Calculations on normal spinel Al₂MgO₄ with PET-MAD-S 1.6 (machine-learned potential) yield an orientation-averaged phonon thermal conductivity at 300 K of 33.24 W/mK and a mean κ_lat of the monoisotopic crystal at T = 300 K of 33.72 W/mK. In experiments on Al2MgO4 (Fd-3m), the thermal conductivity is 14.6 W/(m K) (spinel, 300 K).
Calculations on AlInCu₂O₄ (R3̄m, #166) with PET-OMat-S+D3(BJ) (machine-learned potential) (remark: doubtful) yield an orientation-averaged phonon thermal conductivity at 300 K of 11.12 W/mK, a lattice thermal conductivity perpendicular to the c axis at 300 K of 10.50 W/mK, a lattice thermal conductivity in the c direction at 300 K of 12.35 W/mK and a mean κ_lat of the monoisotopic crystal at T = 300 K of 11.22 W/mK.
With PET-OMAD-S (machine-learned potential), we obtain for Al₃ScN₄ (P3m1, #156) an orientation-averaged phonon thermal conductivity at 300 K of 92.12 W/mK, a lattice thermal conductivity perpendicular to the c axis at 300 K of 114.4 W/mK, a lattice thermal conductivity in the c direction at 300 K of 47.51 W/mK and a mean κ_lat of the monoisotopic crystal at T = 300 K of 92.19 W/mK.
Calculations on Hf₂N₂S (P3̄m1, #164) (at 6 GPa) with PET-OMAD-S (machine-learned potential) yield an orientation-averaged phonon thermal conductivity at 300 K of 20.34 W/mK, a lattice thermal conductivity perpendicular to the c axis at 300 K of 24.80 W/mK, a lattice thermal conductivity in the c direction at 300 K of 11.42 W/mK and a mean κ_lat of the monoisotopic crystal at T = 300 K of 20.73 W/mK.